| Crystal | Symmetry | Functional | Remark | Energy of mixing from KCO and RbCO in the I4/mmm structure [meV/atom] |
|---|---|---|---|---|
| RbKC2O2 | Cmcm | HSE06 | doubtful: the cell and its end members may not have kept one structure | 5.366 |